[r2SCAN] a-InGaZnO (In:Ga:Zn = 2:1:1), O atom (bonded to 1 In and 2 Ga; to 2 In and 2 Ga without the defect; 2.23 Å from the defect) at an O vacancy (charge +2; the missing O was bonded to 2 Ga and 1 Zn; nearest metals Zn at 2.0 Å, Ga at 2.2 Å, Ga at 2.3 Å, Ga at 2.5 Å and Ga at 3.3 Å) (remark: not checked against measurements; a learned potential made the glass; without the cell's charged background, about 0.2 eV higher per unit of positive charge; with the core hole its sign may differ): initial-state O 1s core-level binding energy shift relative to the O average in the defect-free film = 1.00 eV, initial-state contribution to the O 1s binding energy shift, referenced to the same atom with no defect present = 0.74 eV
[rev-vdW-DF2] SiH3N(CH3)2/Mo(110) (remark: some starts fell apart, so it may be short-lived): d(N_ads–Mo_surf), shortest = 2.31 angstrom, d(Si_ads–Mo_surf), shortest = 2.55 angstrom, d(H_ads–Mo_surf), shortest = 1.82 angstrom, length of the C–N bond in the adsorbed state = 1.48 angstrom, length of the N–Si bond in the adsorbed state = 1.86 angstrom, maximum Si–H bond distance in the adsorbate = 1.72 angstrom
[PBEsol (partly with r²SCAN force constants) + T-matrix and Boltzmann transport] boron nitride (BN) (F-43m, No. 216), F interstitial (F_i), charge +1, no free-carrier scattering, 1e20 defects/cm³, 300 K, relaxation-time approximation (remark: the same calculation in r2SCAN missed its lab check on dopants that give free carriers; the defect's scattering is probably a little low; from a small supercell, whose images affect the defect strongly): phonon frequency f_50 at 50% of the accumulated κph = 8.1 THz, phonon MFP at 50% thermal conductivity accumulation = 290 nm
[r²SCAN-D4//PBE0-D3(BJ)] gas-phase reaction Sn(NEtMe)4 + HF → SnF(NEtMe)3 + HNEtMe (remark: not checked against measurements; the reactants first form a complex; the barrier from the reactants' complex may be much higher): HTS − ΣH(separated reactants) at 298 K, one step = -69.5 kJ mol⁻¹
[r²SCAN on r²SCAN+rVV10 geometries] gaseous triethylgallium (GaEt3), C atom (bonded to 3 H and C; one of 3 alike), isolated molecule: net Bader charge of the carbon atom in the ground state = -0.02 e, final-state Bader charge of C, including the core-hole charge = -1.08 e
[transition-state theory on rev-vdW-DF2//r²SCAN+rVV10] β-Si3N4(0001) surface with 6.0 NH2/nm² and 6.0 NH/nm², reaction N-Hf(NH2)(NEtMe)2* + NH3 → N-Hf(NH2)2(NEtMe)* + HNEtMe (co-reactant's ligand exchange; following N-H* + Hf(NEtMe)4 → N-Hf(NEtMe)3* + HNEtMe and then N-Hf(NEtMe)3* + NH3 → N-Hf(NH2)(NEtMe)2* + HNEtMe; the grafted Hf is bonded to one NH and one NH2 of the surface), 1.50 nm² cell (remark: r2SCAN+rVV10 missed its lab check on barriers; the products lie above the transition state): log₁₀ of the rate of crossing the barrier from the gas, per free site, in s⁻¹, at p = 1 Torr and T = 100 °C = -1.2, log₁₀ of the rate of crossing the barrier from the gas, per free site, in s⁻¹, at p = 1 Torr and T = 200 °C = -0.5, log₁₀ of the rate of crossing the barrier from the gas, per free site, in s⁻¹, at p = 1 Torr and T = 300 °C = 0.0, log₁₀ of the rate of crossing the barrier from the gas, per free site, in s⁻¹, at p = 1 Torr and T = 400 °C = 0.3, log10 k (s⁻¹) for barrier crossing from the adsorbed state, 100 °C = 3.1, log10 k (s⁻¹) for barrier crossing from the adsorbed state, 200 °C = 5.1
[r²SCAN-D4//ωB97X-D3(BJ)] bimolecular oxidative-addition reaction between RhCl3(g) and NH3(g) producing RhH(NH2)Cl3(g) (remark: the same calculation in ωB97M-V missed its lab check on activation energies; a ground state's spin is unsure): ΔH‡(298 K) relative to separated reactants on the triplet surface = -4.9 kJ mol⁻¹
[rev-vdW-DF2//r²SCAN+rVV10] bare Cu(111), reaction C6H6 → C6H5* + H* (by C-H scission), 0.88 nm² cell (remark: r2SCAN+rVV10 missed its lab check on barriers): Ea from the adsorbed state = 1.66 eV, TS energy relative to separated reactants = 1.12 eV
[RPBE//PBE0-D3(BJ)] gas-phase reaction Sc2Br6 → 2 ScBr3 (remark: not checked against measurements): enthalpy of dissociation at 298 K = 136.6 kJ mol⁻¹
[PBEsol ΔSCF on r²SCAN+rVV10 geometries] adsorbate-free Si(100) with buckled Si-Si dimers in a p(2×2) arrangement, Si atom (in C6H16NSi; bonded to 2 H and N, and to Si of the surface) of reacted SiH3(NiPr2) (split into C6H16NSi (on Si) and H (on Si)), coverage 0.85 per nm² (remark: its lab check passed, but had no case like this; other products may be lower): Si 2p3/2 binding energy (referenced to the vacuum level of the adsorbate-free surface, calibrated to one measured line) = 105.96 eV, Si 2p3/2 relative binding energy (substrate line set to zero) = 1.62 eV
[LDA] 4-layer stack of InSe in AbbA BccB AbbA BccB stacking, sites lettered from the bottom, anions in capitals (remark: not checked against measurements): average electrostatic potential at the atoms of layer 2 relative to those of layer 1 (layers numbered from the bottom) = 3.6 mV, average electrostatic potential at the atoms of layer 3 relative to those of layer 2 (layers numbered from the bottom) = 19.7 mV, average electrostatic potential at the atoms of layer 4 relative to those of layer 3 (layers numbered from the bottom) = -37.2 mV
[HSE06] one added water molecule (whole or as two hydroxyls) in amorphous InGaZnO4 (cooled at 270 K/ps), at a site beside a void where it rests at charge 0 as two hydroxyls, with O bonded to Zn at 2.12 Å, In at 2.20 Å, In at 2.26 Å, and O bonded to Zn at 1.92 Å, In at 2.10 Å, Fermi level at the conduction band minimum, against water vapour (remark: a learned potential made the glass; not checked against measurements, and a related check on crystals missed; without dispersion; one site in one model): energy of formation for charge state 0 = -1.69 eV
[optB88-vdW//r²SCAN+rVV10] amorphous WO3 with 4.1 OH/nm² (model of the native oxide on W), tricarbonyl(trimethylenemethane)ruthenium adsorbed on a full inhibitor layer of trimethoxy(propyl)silane (bound by Si(nPr)(OMe)3 + H* → SiC5H13O2* + CH4O; 2.0 per nm²), less one molecule per cell,, 1.46 nm² cell (remark: not checked against measurements; one patch of a glass that a learned potential made): molecular adsorption energy (negative if bound) = -1.06 eV
[ωB97X-D3(BJ)] gaseous OsF2, name: osmium difluoride: Os(center)–F(ligand) distance = 1.885 angstrom, θ(F–Os–F) = 180 °
[ωB97M-V//ωB97X-D3(BJ)] gaseous GeH2, name: germylene: vertical ionisation energy (VIE) = 9.46 eV
[scalar-relativistic ωB97M-V] free pair of neutral helium and vanadium atoms, lowest electronic state found, head-on collision, by centre-of-mass energy (remark: not checked against measurements): distance of closest approach at 1000 eV = 0.2131 angstrom, distance of closest approach at 3000 eV = 0.1108 angstrom
[r²SCAN with a full core hole] amorphous In-Ga-Zn oxide (In:Ga:Zn = 1:2:1), O atom (neighbours Ga at 1.86 Å (which has 4 O), In at 2.16 Å (6 O), In at 2.17 Å (6 O)), defect-free, quenched sample 3, 1 eV broadening, energy scale calibrated to ZnO's measured peak (remark: not checked against measurements; a learned potential made the glass): σ_peak (O K-edge absorption, 1st of 4 peaks) = 0.96 Mb, σ_peak (O K-edge, 2nd of 4 peaks) = 0.98 Mb, σ_abs at the 3rd of 4 O K-edge peaks = 0.95 Mb, maximum cross-section of the 4th of 4 peaks in the O K-edge absorption spectrum = 0.35 Mb
[r²SCAN+rVV10 on rescaled rev-vdW-DF2 geometries] indium replacing one aluminum atom in the outermost layer of the (111) surface of Al3Sc terminated by aluminum and scandium (remark: the same calculation in rev-vdW-DF2 missed its lab check on pure metals): substitutional incorporation energy (In source: gaseous InH3 minus 3/2 H2, Al sink: crystalline Al) = -2.31 eV, impurity segregation energy, E(this site) − E(same site type 4.9 Å deep) = -0.59 eV
[BEEF-vdW on rescaled rev-vdW-DF2 geometries] C_Ir in IrSi(011) (Si-terminated, site depth 0.6 Å), axes b < a < c, C relaxes off the site (remark: the same calculation in rev-vdW-DF2 missed its lab check on pure metals): substitution energy of C for Ir (C referenced to gas-phase CH4 minus 2 H2, Ir to solid Ir) = 4.07 eV
[RPBE-D3//r²SCAN+rVV10] acetic acid adsorbed on dried amorphous SiO2, with strained, exposed Si and 1.4 free OH per nm², coverage 0.69 per nm², intact (remark: the same calculation in r2SCAN+rVV10 missed its lab check; one small patch, and a learned potential made the glass; the surface is metastable, as it has a lower form; at best metastable, as a reacted form is lower in r2SCAN+rVV10): adsorption energy (negative if bound) = -1.16 eV
[transition-state theory on r²SCAN+rVV10] Cu2O(100) with 5.6×10¹⁴ cm⁻² bridging OH (copper native oxide model), HfCl4 adsorbed on a full inhibitor layer of acetic acid (bound by AcOH + OH* → C2H3O2* + H2O; 5.6 per nm²), 1.43 nm² cell, gas at 10 Pa (remark: not checked against measurements; with estimated vibrations): log10 θ_mol,eq (fractional, non-reactive) at 250 °C = 0.0
[RPBE] LiNbO3 (R3c), LiNbO3-type structure, in shear on (0001) along [1-100], other stresses relaxed (remark: not checked against measurements): engineering shear strain γ at the ideal shear strength = 10.5 %
[HSE06] Hf on S's site in free-standing monolayer 2H-MoS2 (remark: a lower bound, as the guest's own compounds aren't counted; not checked against measurements): Mo-rich formation energy for charge state q = 0, with hafnium supplied from its hcp metal = 1.13 eV, S-rich formation energy for charge state q = 0, with hafnium supplied from its hcp metal = 2.59 eV
[HSE06 on r²SCAN+rVV10 geometries] antipolar orthorhombic (Pbca) ZrO2 with La on 18.8% of the cation sites and compensating vacancies on 4.69% of the O sites, stress-free, one quasi-random Zr26La6O61 cell (remark: not checked against measurements): energy relative to the monoclinic phase = 6.5 meV per formula unit
[optB88-vdW//rev-vdW-DF2] SiCl2CH3/Ir(111) (remark: the same calculation in rev-vdW-DF2 missed its lab check): formation energy with CH4(g), SiH4(g), HCl(g) and H2(g) as reference species = -3.38 eV
[RPBE//rev-vdW-DF2] the reaction CH2C(CH)O* → CH2C(C)O* + H* on Pt(111): transition-state energy relative to the adsorbed reactant = 0.58 eV
[B3LYP-D4/C-PCM with no outer waters] [SbF(OH)2(H2O)] in aqueous solution, seesaw, singlet: highest harmonic vibrational frequency = 3826 cm-1
[r2SCAN] dititanium nitride (Ti2N) (P42/mnm, No. 136), O interstitial (O_i), most stable site, O next to 6 Ti and 2 N, O taken from O2 gas (remark: not checked against measurements): solution energy E_sol excluding zero-point energy = -4.31 eV, dissolution energy including zero-point vibrational energy = -4.28 eV
[RPBE on r²SCAN geometries] ruthenium aluminide (RuAl) (Pm-3m, No. 221), vacancy-assisted Cu migration, on Ru's site, paired with a vacancy of Ru, rich limits set by the pure elements or spontaneous vacancies, ignoring other compounds (remark: the same calculation in r2SCAN missed its lab check; an upper bound; diffusion in real samples may be far faster): diffusion activation energy at the equilibrium vacancy concentration under Ru-rich conditions = 3.65 eV, diffusion activation energy at the equilibrium vacancy concentration under Al-rich conditions = 2.39 eV
[DD-r²SCAN] HZO (HfZrO4) (Pc, No. 7), O-site F (F_O), an ordered alloy, in its lowest form at each charge (remark: the supercell may bias an open shell's anisotropy; not checked against measurements): strain derivative of the formation energy in charge state 0 under tensile biaxial strain in the (001) plane = -29 meV/%, formation energy change per unit tensile strain under [100] uniaxial stress, defect charge 0 = 7 meV/%
[B2GP-PLYP-D3(BJ)//ωB97X-D3(BJ)] the gas-phase dissociation SeOBr → SeO + Br (remark: not checked against measurements): energy required to break the bond at T = 0 K = 1.68 eV
[r²SCAN+rVV10//rev-vdW-DF2] the reaction Al(CH3)ClF* → Al(CH3)F* + Cl* on Al/Rh-terminated RhAl(110) (remark: the same calculation in rev-vdW-DF2 missed its lab check): transition-state energy relative to the adsorbed reactant = 0.16 eV, apparent activation barrier, referenced to the gas-phase reactant = -1.99 eV